First-principles data

Q: What does r2SCAN+rVV10+SOC give for a Cl dopant on a C site in Al2Ta3C (space group P4_132) (1/4 substitution)?
A: The substitutional energy is 3.1 eV.

Q: What does SCAN give for BiSbSTe2 (space group Cm) (remark: doubtful: it includes the strain energy of another functional's geometry)?
A: The ΔEf is -0.1 eV/atom.